{"formula": "amorphous In-Ga-Zn-O (In:Ga:Zn = 1:4:1)", "case": "O atom (bonded to 1 In, 1 Ga and 1 Zn; 3.86 Å from the defect) at an O vacancy (charge +2; the missing O was bonded to 2 Ga and 1 Zn; nearest metals Ga at 1.9 Å, Zn at 2.1 Å, Ga at 2.6 Å, Ga at 3.4 Å and Ga at 3.4 Å)", "xc": "r2SCAN", "remark": "not checked against measurements; a learned potential made the glass; includes a lasting rearrangement of the glass; without the cell's charged background, about 0.2 eV higher per unit of positive charge; with the core hole its sign may differ", "O 1s binding energy shift without final-state effects, relative to the O average in the defect-free film [eV]": -0.23, "initial-state contribution to the O 1s binding energy shift, referenced to the same atom with no defect present [eV]": 0.04}
{"formula": "amorphous In-Ga-Zn oxide (In:Ga:Zn = 3:2:1)", "case": "O atom (bonded to 2 In and 2 Zn; 3.79 Å from the defect) at an O vacancy (charge 0; the missing O was bonded to 2 In, 1 Ga and 1 Zn; nearest metals Ga at 1.5 Å, In at 2.1 Å, In at 2.6 Å, Zn at 2.9 Å and Zn at 3.0 Å)", "xc": "r2SCAN", "remark": "not checked against measurements; a learned potential made the glass; with the core hole its sign may differ", "O 1s binding energy shift without final-state effects, relative to the O average in the defect-free film [eV]": -0.33, "initial-state contribution to the O 1s binding energy shift, referenced to the same atom with no defect present [eV]": -0.01}
{"formula": "amorphous In-Ga oxide (In:Ga = 1:5)", "case": "O atom (neighbours Ga at 1.93 Å (which has 4 O), Ga at 1.96 Å (4 O), Ga at 2.00 Å (5 O); 1.98 Å from the defect) at an O vacancy (charge +2; the missing O was bonded to 3 Ga; nearest metals Ga at 1.8 Å, Ga at 2.0 Å, Ga at 2.3 Å, Ga at 2.5 Å and Ga at 3.2 Å)", "xc": "r2SCAN", "remark": "not checked against measurements; a learned potential made the glass; includes a lasting rearrangement of the glass; without the cell's charged background, about 0.2 eV higher per unit of positive charge; with the core hole its sign may differ", "O 1s binding energy shift without final-state effects, relative to the O average in the defect-free film [eV]": 0.56, "initial-state contribution to the O 1s binding energy shift, referenced to the same atom with no defect present [eV]": 0.69}
{"formula": "amorphous In-Ga oxide (In:Ga = 2:1)", "case": "O atom (bonded to 1 In and 2 Ga; 3.30 Å from the defect) at an O vacancy with one H 2.6 Å away (charge -1; as H on metal; the missing O was bonded to 2 In and 1 Ga; the metals nearest to the vacant site are In at 1.4 Å, In at 1.9 Å, Ga at 2.2 Å, In at 3.4 Å and In at 3.4 Å)", "xc": "r2SCAN", "remark": "not checked against measurements; a learned potential made the glass; metals trap two of the electrons, and in HSE06 such forms are almost never as stable as charge +1; without the cell's charged background, about 0.2 eV higher per unit of positive charge; with the core hole its sign may differ", "O 1s binding energy shift without final-state effects, relative to the O average in the defect-free film [eV]": 0.04, "initial-state contribution to the O 1s binding energy shift, referenced to the same atom with no defect present [eV]": -0.03}